First-principles data

At the an optimally tuned hybrid with spin-orbit coupling level, BaZrSe3 [Pnma] shows a calculated band gap of 1.4 eV.
According to r2SCAN+U, LuFe2CrO6 [P1] has a calculated band gap of 0.6 eV.